At the DFT (r2SCAN) level, In₄BiS₃ [I4/mmm, #139] (at 1.5 GPa) shows a dilatation ΔV/V of -2.409 %.
At the hybrid DFT (HSE06) level, calcium fluoride [P6₃/mmc, #194] (at 12 GPa) shows a dilatation ΔV/V of -13.10 %.
According to DFT (r2SCAN), Ca₄CdSn₂ [R3̄m, #166] (at 4 GPa) has a dilatation ΔV/V of -9.118 %.
According to hybrid DFT (HSE06), Na2ZnSiSe4 [I-4] (at 2 GPa) has a dilatation ΔV/V of -6.778 %.
According to DFT (r2SCAN), pentaniobium trisilicide [I4/mcm, #140] (at 12 GPa) has a dilatation ΔV/V of -5.132 %.
At the hybrid DFT (HSE06) level, Al₆Si₅ [R3̄c, #167] (at 5 GPa) shows a dilatation ΔV/V of -5.231 %.
At the DFT (r2SCAN) level, pre-perovskite lead titanate [I4/m, #87] (at 5 GPa) shows a dilatation ΔV/V of -6.523 %.
At the r²SCAN+D3(BJ) level, W2MoSe6 [P-6m2] (at 0.5 GPa) shows a dilatation ΔV/V of -1.224 %.
According to DFT (r2SCAN), In3Te2 [R-3m] (at 1 GPa) has a dilatation ΔV/V of -2.717 %.
At the r²SCAN+D3(BJ) level, C₂₈H₂₄N₂O₄S₄ [P1̄, #2] (at 1 GPa) (remark: doubtful: two programs disagree under rVV10) shows a dilatation ΔV/V of -6.040 %.
According to hybrid DFT (HSE06), Pb4SnSe2Te3 [R3m] (at 2 GPa) has a dilatation ΔV/V of -3.924 %.
According to rVV10, C₁₀H₇Sb₃ [P1̄, #2] (at 1.5 GPa) has a dilatation ΔV/V of -9.898 %.